{"formula": "C14H17NO3", "sg": "P-1", "xc": "r2SCAN+rVV10", "C 2p orbital occupancy per atom": 2.8, "centre of gravity of the occupied C 2p states with respect to the top of the valence band [eV]": -4.81, "H 1s orbital occupancy per atom": 0.6, "centre of gravity of the occupied H 1s states with respect to the top of the valence band [eV]": -5.25, "O 2p orbital occupancy per atom": 4.6, "centre of gravity of the occupied O 2p states with respect to the top of the valence band [eV]": -3.92}